Calculations on a 2D sheet of CdI2-type GeI₂ [P3̄m1] (2 ML) with LDA yield a cleavage energy of 0.15 J/m2.
With LDA, we obtain for a neutral oxygen-site vacancy in cubic antiperovskite Na₃OCl (relative to the pure elements, supercell of 40 atoms) a defect formation energy of 5.34 eV.
Calculations on tin-site antimony (site 1 of 3) in ordered Sn₀.₃₁₂₅Ge₀.₆₈₇₅ [Pmm2] (1 out of 10) with r2SCAN yield a lattice constant a of 4.234 Å, a lattice constant b of 16.91 Å, a lattice constant c of 5.978 Å, a mean distance from the doped site to its 4 nearest neighbours of 2.695 Å and a change in volume per atom of 0.974 %.
With HSE06@PBE, we obtain for ordered SnS₁.₅Se₀.₅ [Ima2] a computed band gap of 1.51 eV.
With HSE06@PBE, we obtain for a 2D sheet of GaS [P6₃mc] (2 ML) an electron affinity of 3.62 eV.
Calculations on a neutral titanium antisite on the zirconium site in ordered Ti₀.₅Zr₀.₅N [R3̄m] (relative to the pure elements, supercell of 28 atoms) with PW91 (remark: doubtful: it includes the strain energy of another functional's geometry) yield a defect formation energy of 0.00 eV.
Calculations on Zn₂Mg₂Cd₄Se₃Te₅ [Pm] with PET-OMat-S (machine-learned potential) yield a volume of 31.5 Å³/atom.
Calculations on a neutral molybdenum-site vacancy (site 2 of 2) in MoW₂N₃ [P3m1] (48 atoms per supercell) with r2SCAN yield a density of states within about 0.4 eV of the Fermi level of 0.581 states/eV per atom.
Calculations on a neutral molybdenum-site vacancy in MoHfN₂ [P6̄m2] (32 atoms per supercell) with r2SCAN yield a mean outward shift of the defect site's first shell of neighbours of 0.184 Å and a largest shift of a host atom of 0.328 Å.
Calculations on aluminum-site cobalt in NbAlO₄ [Pnc2] (1 out of 4) with PBEsol yield a lattice constant a of 4.828 Å, a lattice constant b of 4.599 Å, a lattice constant c of 5.417 Å, a mean distance from the doped site to its 6 nearest neighbours of 1.919 Å and a change in volume per atom of -0.412 %.
Calculations on ruthenium-site iron in Ru₂Th [I4₁/amd] (+1% biaxial strain in the (001) plane, 1/16 doping) with MACE-MPA-0 (machine-learned potential) yield a substitution energy of 0.15 eV.
Calculations on an Al₄Ba(100) slab [I4/mmm] (11.3 Å thin film) with r2SCAN (remark: doubtful: it includes the strain energy of another functional's geometry) yield a surface energy of 0.82 J/m2.